First-principles data

r2SCAN meta-GGA gives a tetragonal Ti<sub>2</sub>Os<sub>4</sub>SnSi(3 1 2) slab [P4/mmm] a surface energy of 2.72 J/m2.
r2SCAN meta-GGA gives a cubic Mg<sub>17</sub>Zn<sub>12</sub>(1 0 0) slab [I-43m] a surface energy of 0.82 J/m2.
r2SCAN+rVV10 predicts that a tetragonal La<sub>3</sub>ScS(0 0 1) slab [P4/nmm] has a surface energy of 0.73 J/m2.
r2SCAN meta-GGA gives an orthorhombic Er<sub>6</sub>Cu<sub>2</sub>Al(1 1 1) slab [Immm] a surface energy of 1.25 J/m2.
r2SCAN+rVV10 gives a monoclinic HgCd<sub>2</sub>Te<sub>3</sub>(1 0 1) slab [Cc] a surface energy of 0.33 J/m2.
r2SCAN meta-GGA predicts that a cubic Zr<sub>4</sub>Pt<sub>5</sub>Sn<sub>4</sub>(2 2 1) slab [P-43m] has a surface energy of 1.53 J/m2.
r2SCAN meta-GGA predicts that the (100) surface of MgB2C2 [Pbcn] has a surface energy of 1.52 J/m2.
r2SCAN meta-GGA predicts that a monoclinic Hf<sub>3</sub>Ti<sub>3</sub>C<sub>2</sub>N<sub>3</sub>(1 3 1) slab [Cm] has a surface energy of 1.85 J/m2.
r2SCAN meta-GGA gives the (210) surface of Hf6Pd16Al7 [Fm-3m] a surface energy of 1.86 J/m2.
r2SCAN meta-GGA predicts that a cubic LiFe<sub>3</sub>Rh<sub>4</sub>(2 1 1) slab [Im-3m] has a surface energy of 2.31 J/m2.
r2SCAN meta-GGA predicts that the (001) surface of KHf4Ta2N9 [C2/m] (remark: may be polar) has a surface energy of 0.72 J/m2.
r2SCAN meta-GGA predicts that a monoclinic Pd<sub>5</sub>AgAu<sub>3</sub>In(0 0 1) slab [C2/m] has a surface energy of 1.08 J/m2.